Calculated properties

DFT-HSE06 gives a Si vacancy near the SiO₂/4H-SiC(1-100) interface (3.8 Å inside the 4H-SiC as measured from interface 2, site with 4 bonds to C) (remark: one site in one model; shallow levels aren't counted; the defect moves or rebonds away from this site) a stable charge with the Fermi level at the VBM of 4H-SiC of 2 e and a stable charge with the Fermi level at the CBM of 4H-SiC of -3 e.